First-principles data

[HSE06] Zr6N2O (Pnnm), (001) surface, 9.7 Å film: density of states within about 0.2 eV of the Fermi level = 0.523 states/eV per atom
[MS-B86bl] tetragonal SrScAs (P4/nmm), (100) slab, 14.9-Å-thick slab: density of states within about 0.2 eV of the Fermi level = 0.800 states/eV per atom
[r²SCAN] HfTiMnRh (P4mm), (110) surface, 6.5 Å film (remark: doubtful): density of states within about 0.2 eV of the Fermi level = 0.835 states/eV per atom, spin polarisation near the Fermi level = -43.68 %, largest spin moment on one atom = 3.394 μB
[HSE06] tetragonal Ti₄Nb₃ (I4/mmm), (110) slab, 4.6-Å-thick slab: density of states within about 0.2 eV of the Fermi level = 0.981 states/eV per atom
[vdW-DF] Sr2P (R-3m), (11-20) surface, 6.7 Å film: density of states within about 0.2 eV of the Fermi level = 0.660 states/eV per atom
[r2SCAN+SOC] tetragonal Zr₂NbBi (P4/mmm), (110) slab, 10.4-Å-thick slab: density of states within about 0.2 eV of the Fermi level = 0.792 states/eV per atom
[BEEF-vdW] orthorhombic La₂AgCu (Pmn2₁): density of states within about 0.2 eV of the Fermi level = 0.841 states/eV per atom
[r2SCAN+SOC] monoclinic Sr₆GeN₂ (C2/m), (110) slab, 9.5-Å-thick slab: density of states within about 0.2 eV of the Fermi level = 0.591 states/eV per atom
[r2SCAN+SOC] tetragonal Pt₃Ag₂ (I4/mmm), (001) slab, 10.1-Å-thick slab: density of states within about 0.2 eV of the Fermi level = 0.952 states/eV per atom
[HSE06] rhombohedral Ti₂InN (R3m), (11-20) slab, 9.1-Å-thick slab: density of states within about 0.2 eV of the Fermi level = 0.396 states/eV per atom
[r2SCAN+SOC] trigonal Hf₂Zr₃N₄ (P-3m1): density of states within about 0.2 eV of the Fermi level = 0.426 states/eV per atom
[HSE06] cubic ZrPtIn (F-43m), (110) slab, 11.2-Å-thick slab: density of states within about 0.2 eV of the Fermi level = 0.696 states/eV per atom
[HSE06] Y2PtAl (P4/mmm), (110) surface, 12.5 Å film: density of states within about 0.2 eV of the Fermi level = 0.510 states/eV per atom
[LDA] NiCu₂Al₂, slab model of the (0001) surface, ca. 10 Å thick, in the ordered crystal's own setting, outermost Al sites occupied by Mg: density of states within about 0.2 eV of the Fermi level = 0.608 states/eV per atom
[r2SCAN+SOC] hexagonal TiVMo₂N₄ (P-6m2), (11-20) slab, 7.0-Å-thick slab: density of states within about 0.2 eV of the Fermi level = 0.530 states/eV per atom
[HSE06] hexagonal TaCo (P6₃/mmc), (10-10) slab, 12.9-Å-thick slab: density of states within about 0.2 eV of the Fermi level = 0.767 states/eV per atom
[r2SCAN+SOC] hexagonal Pd₆Sb₂P (P-62m): density of states within about 0.2 eV of the Fermi level = 0.539 states/eV per atom
[PBEsol] orthorhombic ScCoH₃ (Cmcm), (100) slab, 5.2-Å-thick slab: density of states within about 0.2 eV of the Fermi level = 0.372 states/eV per atom, spin polarisation near the Fermi level = 9.79 %, largest spin moment on one atom = 0.881 μB
[r²SCAN] rhombohedral CoCuAl₅ (R3m), (11-20) slab, 4.2-Å-thick slab: density of states within about 0.2 eV of the Fermi level = 0.413 states/eV per atom, largest spin moment on one atom = 1.652 μB
[r2SCAN+rVV10] orthorhombic RuIr (Pmma), (001) slab, 14.1-Å-thick slab: density of states within about 0.2 eV of the Fermi level = 1.002 states/eV per atom
[r2SCAN+D3(BJ)] monoclinic Ta₂WS₅Se (Cm): density of states within about 0.2 eV of the Fermi level = 0.533 states/eV per atom
[LDA] La6GeTe3S2 (C2/m), (010) surface, 6.4 Å film: density of states within about 0.2 eV of the Fermi level = 0.506 states/eV per atom
[BLYP] orthorhombic InAu₃Sn (Pmmn), (100) slab, 7.4-Å-thick slab: density of states within about 0.2 eV of the Fermi level = 0.368 states/eV per atom
[HISS] orthorhombic ZrNiSi₂ (Cmcm), (001) slab, 13.4-Å-thick slab: density of states within about 0.2 eV of the Fermi level = 0.200 states/eV per atom
[optB86b-vdW] WSi₂C₃, slab model of the (010) surface, ca. 14 Å thick, in the ordered crystal's own setting, outermost C sites occupied by Sn: density of states within about 0.2 eV of the Fermi level = 0.355 states/eV per atom
[HSE06] TaCuZn₂, slab model of the (110) surface, approximately 8 Å thick, with Au on the outermost Cu sites: density of states within about 0.2 eV of the Fermi level = 0.217 states/eV per atom
[rev-vdW-DF2] HfTi₂Se, slab model of the (110) surface, ca. 10 Å thick, in the ordered crystal's own setting, outermost Ti sites occupied by Mo: density of states within about 0.2 eV of the Fermi level = 0.866 states/eV per atom
[r²SCAN] Ti6CN2O3 (C2/m), (100) surface, 19.1 Å film: density of states within about 0.2 eV of the Fermi level = 0.462 states/eV per atom
[HSE06] orthorhombic TaCo₅ (Cmmm), (100) slab, 5.3-Å-thick slab: density of states within about 0.2 eV of the Fermi level = 0.332 states/eV per atom, spin polarisation near the Fermi level = 25.86 %, largest spin moment on one atom = 2.250 μB
[HSE06] Li2BaMg2Si2 (R-3m): density of states within about 0.2 eV of the Fermi level = 0.045 states/eV per atom
[HSE06] orthorhombic TiTa (Cmmm), (100) slab, 4.6-Å-thick slab (remark: doubtful): density of states within about 0.2 eV of the Fermi level = 1.199 states/eV per atom
[PBEsol] CoNi2Se4 (C2/m), (010) surface, 7.2 Å film: density of states within about 0.2 eV of the Fermi level = 0.649 states/eV per atom